- FeAgO4 (space group I-4), biaxial ε_∥ = +1.6%, (100) plane: r²SCAN atomic volume 14.4 Å3/atom